Computed values

A neutral H interstitial in rhombohedral Sb2Se3 in R-3m (35-atom cell, Se-rich) was studied in PET-OMAD-S+D3(BJ) (machine-learned potential), where its formation energy equals 0.6 eV.
Within DFT (LDA), an As-on-Si substitution in cubic SrSi2 in No. 213 (substituted fraction x = 1/16) is found to have a computed energy gap between occupied and unoccupied states of 0.000 eV.
Within DFT-PBE, the (010) surface of NiAgCu4 in Cm (7.4 Å film) is found to have a mean distance to the closest neighbouring atom of 2.516 Å, an extent of the slab's atomic coordinates along the surface normal of 5.869 Å and a shortest interatomic distance d_min of 2.463 Å.
Within rev-vdW-DF2, a sheet of HfSSe in C2/m (1 layer) is found to have an ionization potential of 6.1 eV.
Within DFT-r2SCAN, a neutral Te vacancy (next to 1 Sb and 2 Sc) in a sheet of Bi2ScSbSe2Te4 (20-atom cell) is found to have a conduction band minimum below the vacuum level of 4.5 eV.
The (100) surface plane of β-Ga2O3 (17.9 Å thick) was studied in HSE06@PBE, where its ionization potential equals 8.4 eV.
rhombohedral BiK2SbO6 in No. 146 was studied in DFT-PBEsol, where its me* equals 0.51 m_0.
The (010) surface plane of monoclinic ordered Sc0.75Al0.25N in No. 12 (7.7 Å thick) was studied in DFT-PBEsol, where its specific surface energy equals 2.9 J m-2.
Within PET-OMat-S+D3(BJ) (machine-learned potential), a neutral vacancy on the Mo sublattice (site 3 of 3) in monoclinic ordered W0.25Mo0.75S0.5Se1.5 in No. 8 (24-atom supercell, elemental reference states) is found to have a formation energy of 5.1 eV.
The (001) surface plane of rocksalt MgO (8.3 Å thick) was studied in HSE06@PBE, where its computed energy band gap equals 5.2 eV. Experiment gives bulk MgO (NaCl type, Fm-3m) a band gap of 8.0 eV.
Within DFT-PBE, the (001) surface plane of pseudobrookite-type Ti3O5 (5.0 Å thick) is found to have a conduction band minimum below the vacuum level of 3.8 eV.
Within DFT (LDA), the (11-20) surface plane of 2H-InAs (10.7 Å thick) is found to have a conduction band minimum below the vacuum level of 4.2 eV. Experimentally, InAs (cubic, F-43m) has an electron affinity of 4.9 eV.
The (100) surface plane of orthorhombic MoTaN2 in No. 44 (5.8 Å thick) was studied in DFT-PBEsol, where its E_vac − EF equals 3.9 eV.
Within DFT-PBE, AgAl3 in C2/m is found to have an a-axis length of 9.534 Å, a b-axis length of 2.961 Å, a c lattice constant of 4.840 Å, a ρ of 4.640 g cm⁻³, a mean distance to the closest neighbouring atom of 2.819 Å and a β (conventional cell) of 98.44 deg.
Within PBEsol+D3(BJ), the (100) surface of Ga3AsSb2 in I-4m2 (4.2 Å film) is found to have a conduction band minimum below the vacuum level of 3.9 eV.
Neutral antisite In on the Ag sublattice in chalcopyrite InAgS2 in No. 122 (32-atom supercell, elemental reference states) was studied in MACE-MPA-0 (machine-learned potential), where its formation energy equals 0.4 eV.
The (100) surface plane of tetragonal AuCoZr4 in No. 97 (13.3 Å thick) was studied in DFT-PBE, where its mean density of states in a window of roughly ±0.2 eV centred on EF equals 1.300 states/eV per atom.
The (10-10) surface plane of trigonal Al3Ga3As2PSb3 in No. 157 (18.8 Å thick) was studied in HSE06@PBE, where its computed direct gap Eg,dir equals 1.370 eV.
trigonal PtTiSe2Te2 in No. 156 was studied in r2SCAN+SOC, where its computed energy band gap equals 0.0 eV.
Within DFT-PBE, cubic ordered In0.25Al0.75As in No. 215 is found to have a mean atomic volume of 25 Å^3/atom.
Within DFT-PBEsol, the (11-20) surface plane of rhombohedral Al4CuRu in No. 166 (4.1 Å thick) is found to have a mean distance to the closest neighbouring atom of 2.440 Å, an extent of the slab's atomic coordinates along the surface normal of 2.130 Å and a shortest interatomic distance d_min of 2.402 Å.
The (100) surface plane of tetragonal HfO2 in No. 137 (7.1 Å thick) was studied in HSE06@PBE, where its computed energy band gap equals 5.5 eV. As measured, HfO2 (phase not stated) has a band gap of 5.6 eV (approximate, gate dielectric).
A Bi-on-Pb substitution (site 2 of 2) in rhombohedral TiSnPb2O6 in No. 160 (substituted fraction x = 1/6) was studied in DFT-PBEsol (remark: doubtful), where its net spin magnetic moment per cell equals 0.416 μ_B and its highest spin magnetic moment among all atomic sites equals 0.189 μ_B.
Within EAM (force field), trigonal Ni9PtCo2 in No. 164 is found to have an elastic constant C44 of 67.28 GPa, a maximum zone-centre vibrational frequency of the computational cell of 314.2 1/cm, a polycrystalline Poisson's ratio ν (Hill average) of 0.322, a longitudinal wave velocity of the polycrystalline aggregate of 5.294 km s⁻¹, a transverse wave speed cT in a polycrystalline solid of 2.714 km s⁻¹ and an elastic Debye temperature θD of 406.1 K.
orthorhombic ordered Zr0.5Ti0.5Si2 in No. 22 was studied in DFT-PBEsol (remark: doubtful: it includes the strain energy of another functional's geometry), where its formation energy from the elements equals -0.6 eV atom⁻¹.
A neutral N interstitial in LiZnN in F-43m (48-atom cell) was studied in revTPSS, where its net spin magnetic moment per cell equals 1.074 μ_B and its highest spin magnetic moment among all atomic sites equals 0.333 μ_B.
A (110) thin film of AlTi (≈8-Å-thick layer, film plane {100} in the underlying cubic frame, outermost Al exchanged for Pt) was studied in DFT-PBE, where its computed energy band gap equals 0.0 eV.
cubic ordered Cd0.75Zn0.25Se in No. 215 was studied in Stillinger-Weber (force field), where its mean atomic volume equals 26 Å^3/atom.
Within DFT-PBEsol, the (11-20) surface plane of trigonal ordered AlP0.5Sb0.5 in No. 156 (10.2 Å thick) is found to have a mean distance to the closest neighbouring atom of 2.422 Å, an extent of the slab's atomic coordinates along the surface normal of 9.200 Å and a shortest interatomic distance d_min of 2.311 Å.
Within optB88-vdW, neutral antisite Se on the Pt sublattice in trigonal PtSeTe in No. 156 (27-atom supercell, elemental reference states) (remark: doubtful: it includes the strain energy of another functional's geometry) is found to have a formation energy of 1.5 eV.
A 2D sheet of In3Sb3Se4S2Te3 was studied in PBE+D3 (remark: doubtful), where its ionization potential equals 5.8 eV.
The (0001) surface plane of trigonal SnO2 in No. 154 (10.6 Å thick) was studied in DFT (LDA), where its specific surface energy equals 0.9 J m-2.